| compound | space group | system | method | work function [eV] |
|---|---|---|---|---|
| MoRu2 | P63/mmc | (0001) surface, 19.6 Å film | PBEsol | 4.73 |